Calculated properties

θ-Al2O3 in C2/m, Mg on Al's site next to interstitial H, charge 0, C1 symmetry, atom: the defect's H, with 1 O as neighbours | r²SCAN | d(H···O) to the closest acceptor that O–H points towards: 1.79 angstrom | D···A distance (O–H···O, nearest acceptor faced by the bond): 2.74 angstrom | O–H···O bond angle for the closest acceptor that O–H points towards: 162 deg